formula, case, method, remark, energy required for desorption of the etch product [eV]
clean NiO(100), "reaction NiCl2(py)* + 2 H* (on O) → Ni vacancy holding 2 H + NiCl2(py)(g) (py = pyridine) at a top Ni atom (originally bonded to 5 O), in-plane supercell area: 1.38 nm2", HSE06-D3(BJ)//r2SCAN+rVV10, not checked against measurements, 3.21
HfF4 (amorphous), "reaction Hf(Me2amd)3* + F* → Hf vacancy + HfF(Me2amd)3(g) (Me2amd = N,N'-dimethylacetamidinate) at a top Hf atom (originally bonded to 6 F), in-plane supercell area: 1.39 nm2", rev-vdW-DF2//r2SCAN+rVV10, not checked against measurements; a state may be metastable; one site of one small amorphous model, 2.41
amorphous ZrF4, "reaction ZrH* + 3 F* → Zr vacancy + ZrHF3(g) at a top Zr atom (originally bonded to 6 F), 1.39 nm² cell", rev-vdW-DF2//r2SCAN+rVV10, not checked against measurements; one site of one small amorphous model, 2.67
(10-10) LaCl3 surface, "reaction LaBr2* + Cl* → La vacancy + LaClBr2(g) at a top La atom (originally bonded to 8 Cl), in-plane supercell area: 1.96 nm2", HSE06-D3(BJ)//r2SCAN+rVV10, not checked against measurements, 5.24
ScF3(100) surface at its five-coordinated site, "reaction Sc(NMe2)3* → Sc vacancy + Sc(NMe2)3(g) at a top Sc atom (originally bonded to 5 F), in-plane supercell area: 1.62 nm2", ωB97M-V//r2SCAN+rVV10, not checked against measurements; a state may be metastable; includes a rearrangement of the surface; the vacancy's form may be peculiar to r2SCAN+rVV10, 5.32
β-ZrF4(100) + 1 ZrF4 unit, "reaction Zr(NMe2)4* → Zr(NMe2)4(g) at the added Zr atom (originally bonded to 6 F), in-plane supercell area: 1.54 nm2", RPBE//r2SCAN+rVV10, not checked against measurements; a state may be metastable, -0.52
(100) LiF surface, "reaction Li(tfac)* → Li vacancy + Li(tfac)(g) (tfac = trifluoroacetylacetonate) at a top Li atom (originally bonded to 5 F), in-plane supercell area: 1.18 nm2", rev-vdW-DF2//r2SCAN+rVV10, not checked against measurements, 2.10
GaF3(01-12) plus one GaF3 unit, "reaction Ga(NMe2)* + 2 F* → GaF2(NMe2)(g) at the added Ga atom (originally bonded to 6 F), in-plane supercell area: 2.01 nm2", rev-vdW-DF2//r2SCAN+rVV10, not checked against measurements; a state may be metastable, 2.79
"(0001) surface of fluorinated α-Al2O3, 15.3 F atoms/nm²", "reaction Al(SCH3)3* → Al vacancy + Al(SCH3)3(g) at a top Al atom (originally bonded to 3 O and 3 F), in-plane supercell area: 1.37 nm2", rev-vdW-DF2//r2SCAN+rVV10, not checked against measurements, 1.12
fluorine-terminated bixbyite-type In2O3(111) with a F surface density of 3.4 nm⁻², "reaction In(NMe3)* + 3 F* → In vacancy + InF3(NMe3)(g) at a top In atom (originally bonded to 3 O and 3 F), in-plane supercell area: 1.78 nm2", rev-vdW-DF2//r2SCAN+rVV10, not checked against measurements; a state may be metastable, 4.57
"fluorinated monoclinic HfO2(-111), with 18.3 F per nm²", "reaction Hf(SCH3)3* + F* → Hf vacancy + HfF(SCH3)3(g) at a top Hf atom (originally bonded to 6 F; already out on the surface, 6.3 Å from its lattice site), in a rebuilt form of the surface, 1.31 nm² cell", rev-vdW-DF2//r2SCAN+rVV10, "not checked against measurements; includes a rearrangement of the surface; the surface has many rebuilt forms, and lower ones may exist; the surface is metastable, as it has a lower form", 2.97
CrF3(01-12) surface at its five-coordinated site, "reaction Cr(hfac)* + 2 F* → Cr vacancy + CrF2(hfac)(g) at a top Cr atom (originally bonded to 5 F), in-plane supercell area: 1.27 nm2", RPBE//r2SCAN+rVV10, not checked against measurements; includes a rearrangement of the surface, 2.93
CuCl2(001), "reaction Cu(PF3)2* + 2 Cl* → Cu vacancy + CuCl2(PF3)2(g) at a top Cu atom (originally bonded to 4 Cl), 1.67 nm² cell", HSE06-D3(BJ)//r2SCAN+rVV10, "not checked against measurements; a lower magnetic state may exist; an electron also moves, which the equation doesn't show; another spin state is close in energy; its electronic state is in doubt", 1.29
(01-12) InF3 surface, "reaction In(CH3CN)2* + 3 F* → In vacancy + InF3(CH3CN)2(g) at a top In atom (originally bonded to 6 F), in-plane supercell area: 1.17 nm2", RPBE//r2SCAN+rVV10, not checked against measurements; a state may be metastable, 1.78
clean CoO(100), "reaction CoCl2(py)2* + 2 H* (on O) → Co vacancy holding 2 H + CoCl2(py)2(g) (py = pyridine) at a top Co atom (originally bonded to 5 O), in-plane supercell area: 1.42 nm2", HSE06-D3(BJ)//r2SCAN+rVV10, not checked against measurements; a state may be metastable; a structure isn't fully relaxed, 2.61
(110) MgF2 surface, "reaction Mg(acnac)* + F* → Mg vacancy + MgF(acnac)(g) (acnac = 4-iminopent-2-en-2-olate) at a top Mg atom (originally bonded to 5 F), in-plane supercell area: 1.58 nm2", ωB97M-V//r2SCAN+rVV10, not checked against measurements, 5.54
(10-14) NiCl2 surface, "reaction Ni(acnac)2* → Ni vacancy + Ni(acnac)2(g) (acnac = 4-iminopent-2-en-2-olate) at a top Ni atom (originally bonded to 5 Cl), in-plane supercell area: 1.44 nm2", r2SCAN+rVV10, not checked against measurements, 2.26
(0001) LaF3 surface, "reaction La(CH3CN)2* + 3 F* → La vacancy + LaF3(CH3CN)2(g) at a top La atom (originally bonded to 9 F), in-plane supercell area: 1.33 nm2", ωB97M-V//r2SCAN+rVV10, not checked against measurements; a state may be metastable, 5.56
bare beta-Ga2O3(010), "reaction GaCl3(CH3CN)2* + 3 H* (on O) → Ga vacancy holding 3 H + GaCl3(CH3CN)2(g) at a top Ga atom (originally bonded to 3 O), in-plane supercell area: 1.37 nm2", RPBE//r2SCAN+rVV10, "not checked against measurements; a state may be metastable; the surface is metastable, as it has a lower form", 0.75
(100) AgCl surface, "reaction Ag(hfac)* → Ag vacancy + Ag(hfac)(g) at a top Ag atom (originally bonded to 4 Cl), in-plane supercell area: 1.81 nm2", rev-vdW-DF2//r2SCAN+rVV10, "not checked against measurements; includes a rearrangement of the surface; the whole slab distorted, so it may not be the real surface", 1.95
"alpha-AlF3 (01-12), 6-fold coordinated site", "reaction Al(OH)3* → Al vacancy + Al(OH)3(g) at a top Al atom (originally bonded to 6 F), in-plane supercell area: 1.92 nm2", ωB97M-V//r2SCAN+rVV10, not checked against measurements; a state may be metastable, 6.61
(111) SrF2 surface, "reaction SrI* + F* → Sr vacancy + SrFI(g) at a top Sr atom (originally bonded to 7 F), in-plane supercell area: 1.29 nm2", RPBE//r2SCAN+rVV10, not checked against measurements, 4.64
(111) BaF2 surface, "reaction BaCl2* → Ba vacancy + BaCl2(g) at a top Ba atom (originally bonded to 7 F), in-plane supercell area: 1.48 nm2", RPBE//r2SCAN+rVV10, not checked against measurements, 4.11
CoCl2(10-14), "reaction Co(N2H4)2* + 2 Cl* → Co vacancy + CoCl2(N2H4)2(g) at a top Co atom (originally bonded to 5 Cl), 1.49 nm² cell", r2SCAN+rVV10, not checked against measurements; another spin state is close in energy, 3.11
Cl-terminated m-HfO2(-111) (9.2 Cl nm⁻²), "reaction Hf(CH3COO)2* + 2 Cl* → Hf vacancy + HfCl2(CH3COO)2(g) at a top Hf atom (originally bonded to 4 O and 3 Cl), in-plane supercell area: 1.31 nm2", RPBE//r2SCAN+rVV10, not checked against measurements; includes the strain of a crowded layer; may include a rearrangement of the surface, -0.48
MnCl2(10-14), "reaction MnBr* + Cl* → Mn vacancy + MnClBr(g) at a top Mn atom (originally bonded to 5 Cl), 1.58 nm² cell", ωB97M-V//r2SCAN+rVV10, not checked against measurements, 3.09
HfOF2 (amorphous), "reaction HfBr4* → Hf vacancy + HfBr4(g) at a top Hf atom (originally bonded to 6 F), in-plane supercell area: 1.39 nm2", rev-vdW-DF2//r2SCAN+rVV10, not checked against measurements; a state may be metastable; one site of one small amorphous model, 1.47
(110) CuCl surface, "reaction Cu(NMe2)* → Cu vacancy + Cu(NMe2)(g) at a top Cu atom (originally bonded to 3 Cl), in-plane supercell area: 1.60 nm2", rev-vdW-DF2//r2SCAN+rVV10, "not checked against measurements; the whole slab distorted, so it may not be the real surface", 3.07